1. CrSnF4 in C2/c: r2SCAN+U computed least direct gap slope with log volume 0.67 eV, log moment slope with log volume 0.03, hydrostatic bulk modulus 62.1 GPa
2. CoPdTe4 in C2/m, #12: r2SCAN+rVV10 width of hyperbolic range 0.00 eV, mean interband ε2 from 800 to 2500 nm 37
3. NpI2Cl3 in Imm2: r2SCAN+rVV10 field gradient Vzz (I) 22.0 ×10²¹ V/m², field gradient's asymmetry (I) 0.04, quadrupole coupling size (I) 366 MHz, highest NQR line (I) 110 MHz
4. Ba2Bi2S5 in C2/m, #12: r2SCAN+rVV10 elastic constant (C11) 79.7 GPa, elastic constant (C12) 37.1 GPa, elastic constant (C13) 39.7 GPa, elastic constant (C22) 106 GPa, elastic constant (C23) 38.7 GPa, elastic constant (C33) 69.7 GPa
5. Pd12In3Bi in P4/mmm: r2SCAN meta-GGA volume 16.3 Å³ per atom
6. Y2Ag2Te3S in Cm: HSE06 hybrid DFT computed least direct gap 1.15 eV, computed band gap with spin-orbit coupling 1.08 eV, computed least direct gap with spin-orbit coupling 1.08 eV
7. InCl3 in R-3, #148: HSE06 hybrid DFT computed least direct gap 5.05 eV, computed band gap with spin-orbit coupling 5.03 eV
8. Ba2SrGe12O27 in C2: r2SCAN meta-GGA elastic constant (C44) 46.1 GPa, elastic constant (C55) 52.2 GPa, elastic constant (C66) 40.7 GPa, elastic constant (C15) -4.2 GPa, elastic constant (C25) 2.4 GPa, elastic constant (C35) -0.2 GPa
9. ZnTiO3 in Cmc21, #36: r2SCAN shifted to the HSE06 gap refractive index at 589 nm (along a) 2.34, refractive index at 589 nm (along b) 2.28, refractive index at 589 nm (along c) 2.28
10. Cs2RhBr5 in I4mm, #107: r2SCAN+rVV10 shifted to the HSE06 gap refractive index at 589 nm (across c) 2.20, refractive index at 589 nm (along c) 1.90
11. PdGe4 in P4/nbm, #125: r2SCAN+rVV10 density 7.31 g/cm³
12. Sc2VO5 in C2, #5: r2SCAN+U elastic constant (C44) 73.2 GPa, elastic constant (C55) 85.9 GPa, elastic constant (C66) 52.2 GPa, elastic constant (C15) -15.5 GPa, elastic constant (C25) 4.0 GPa, elastic constant (C35) 24.3 GPa